{"formula": "gaseous C6F14⁺", "case": "doublet, cation of: perfluorohexane", "xc": "ωB97X-D3(BJ)", "lowest Hirshfeld atomic spin density among the C atoms": 0.03, "highest Hirshfeld-partitioned spin population at a single C center": 0.14}